Formula & Symmetry & Functional & Density [g/cm³] & Mean distance to the nearest neighbour [Å] & Lattice constant a [Å] & Lattice constant b [Å] & Lattice constant c [Å] & Β of the conventional cell [°] \\
\hline
Al4P3As & Cm, monoclinic & PBEsol & 2.723 & 2.376 & 12.94 & 3.904 & 6.760 & 100.0 \\